Simulation summary

According to r2SCAN on HSE06 geometries, an O-on-N substitution complexed with a Si-on-B substitution in h-boron nitride (#194) (at the measured lattice, charge -1, spin 1/2, about C1 symmetry, nucleus: B with 3 N at 1.52 to 1.53 Å, 2.16 Å from the atom with the most spin) (remark: this charge is never the stable one) has a ¹¹B quadrupolar coupling constant C_Q of 0.50 MHz and a Voronoi spin population of the atom of 0.126 electrons.